First-principles data

GFN1-xTB (tight binding) gives AlGaP$_{2}$ (space group P$\bar{4}$m2) (uniaxial strain ∥ [110]: -0.75%) an energy relative to the unstrained cell of 0.262 meV/atom and a uniaxial stress, positive in tension of -0.512 GPa.

CHGNet 0.3.0+D3(BJ) (machine-learned potential) gives Sr$_{2}$PbSnO$_{6}$ (space group C2/m) ((001) in-plane biaxial strain of +1.5%) an energy relative to the unstrained cell of 2.999 meV/atom and a mean in-plane stress, positive in tension of 2.216 GPa.

r²SCAN gives Ta$_{2}$Nb$_{2}$WC$_{5}$ (space group R$\bar{3}$m) ((0001) in-plane biaxial strain of -2%) an energy relative to the unstrained cell of 17.50 meV/atom and a mean in-plane stress, positive in tension of -12.82 GPa.

PET-OMat-S (machine-learned potential) predicts that Fe$_{2}$PtNi (space group P2/m) ((001) in-plane biaxial strain of -0.75%) has an energy relative to the unstrained cell of 1.665 meV/atom and a mean in-plane stress, positive in tension of -2.827 GPa.

PBEsol gives magnesium titanium trioxide (space group C2/m) ((001) in-plane biaxial strain of +3%) an energy relative to the unstrained cell of 14.56 meV/atom and a mean in-plane stress, positive in tension of 6.775 GPa.

PET-MAD-S 1.6 (machine-learned potential) gives Y$_{2}$ScIn$_{3}$N$_{6}$ (space group C2) (uniaxial strain ∥ [001]: +2.4%) an energy relative to the unstrained cell of 6.014 meV/atom and a uniaxial stress, positive in tension of 5.970 GPa.

PBEsol predicts that WMoO$_{6}$ (space group Amm2) ((001) in-plane biaxial strain of -1%) has an energy relative to the unstrained cell of 2.481 meV/atom and a mean in-plane stress, positive in tension of -2.865 GPa.

EAM (force field) predicts that TiCo$_{2}$Ta (space group P4/mmm) (shear strain of +2.4% between the [001] and [110] directions) has an energy relative to the unstrained cell of 2.066 meV/atom and a shear stress of 1.979 GPa.

PET-OMat-S+D3(BJ) (machine-learned potential) predicts that K3TaNb2O9 (space group Cmmm) (+1% uniaxial strain along [010]) has an energy relative to the unstrained cell of 1.045 meV/atom and a uniaxial stress, positive in tension of 2.560 GPa.

PBE predicts that HfTi3O8 (space group P-4m2) (+4.5% shear strain between [110] and [001]) (remark: doubtful: the cells may differ in a second way, such as a distortion that only some of them made, so their differences needn't come from the stated change) has an energy relative to the unstrained cell of 2.632 meV/atom.

rigid-ion Morse (force field) gives BST 50/50 (space group P4mm) ((110) in-plane biaxial strain of -2%) (remark: doubtful) an energy relative to the unstrained cell of 11.39 meV/atom and a mean in-plane stress, positive in tension of -7.547 GPa.

MACE-MPA-0 (machine-learned potential) predicts that Fe6Co5Ni (space group Pmmm) (-1.6% uniaxial strain along [010]) has an energy relative to the unstrained cell of 1.460 meV/atom and a uniaxial stress, positive in tension of -2.538 GPa.

r2SCAN+D3(BJ) predicts that In5Ga3Se8 (space group P3m1) (+2.4% shear strain between [0001] and [1-100]) has an energy relative to the unstrained cell of 0.443 meV/atom and a shear stress of 0.220 GPa.

LDA predicts that hafnium titanate (space group I$\bar{4}$m2) ((001) in-plane biaxial strain of +0.8%) has an energy relative to the unstrained cell of 1.378 meV/atom and a mean in-plane stress, positive in tension of 2.424 GPa.

AM05 gives smithsonite (zinc(II) carbonate) (space group R$\bar{3}$c) (uniaxial strain ∥ [0001]: -3.6%, transverse dimensions constant) an energy relative to the unstrained cell of 5.883 meV/atom and a uniaxial stress, positive in tension of -5.665 GPa.

PBEsol gives YScAl$_{2}$O$_{6}$ (space group P$\bar{3}$m1) ((10$\bar{1}$0) in-plane biaxial strain of -2.4%) an energy relative to the unstrained cell of 12.66 meV/atom and a mean in-plane stress, positive in tension of -7.622 GPa.

GFN1-xTB (tight binding) predicts that zinc blende indium monophosphide (space group F$\bar{4}$3m) ((001) in-plane biaxial strain of +2%) has an energy relative to the unstrained cell of 4.953 meV/atom and a mean in-plane stress, positive in tension of 1.495 GPa.

PBE gives cubic lanthanum aluminium oxide (space group Pm$\bar{3}$m) (biaxially strained by +2.4% in the (001) plane, cell otherwise fixed) an energy relative to the unstrained cell of 17.07 meV/atom and a mean in-plane stress, positive in tension of 9.512 GPa.

SevenNet-0+D3(BJ) (machine-learned potential) gives Ga$_{8}$Se$_{5}$S$_{3}$ (space group P3m1) ((0001) in-plane biaxial strain of +1%) an energy relative to the unstrained cell of 1.425 meV/atom and a mean in-plane stress, positive in tension of 0.940 GPa.

SevenNet-l3i5 (machine-learned potential) gives molybdenum mononitride (space group P6$_{3}$/mmc) ((0001) in-plane biaxial strain of -0.8%) an energy relative to the unstrained cell of 2.473 meV/atom and a mean in-plane stress, positive in tension of -4.961 GPa.

PET-OMAD-S (machine-learned potential) gives PtAuNi$_{2}$Si$_{2}$ (space group P3m1) ((0001) in-plane biaxial strain of -1%) an energy relative to the unstrained cell of 2.047 meV/atom and a mean in-plane stress, positive in tension of -2.383 GPa.

MACE-MPA-0 (machine-learned potential) predicts that GaAlO3 (space group R-3) (+1.5% biaxial strain in the (0001) plane) has an energy relative to the unstrained cell of 6.227 meV/atom and a mean in-plane stress, positive in tension of 6.989 GPa.

PBE gives TaSi$_{7}$C$_{8}$ (space group R3m) (uniaxial strain ∥ [0001]: +1.6%) an energy relative to the unstrained cell of 4.034 meV/atom and a uniaxial stress, positive in tension of 7.411 GPa.

PET-OMat-S (machine-learned potential) gives WNbAl$_{10}$ (space group P312) (uniaxial strain ∥ [0001]: -3%, transverse dimensions constant) an energy relative to the unstrained cell of 11.49 meV/atom and a uniaxial stress, positive in tension of -8.135 GPa.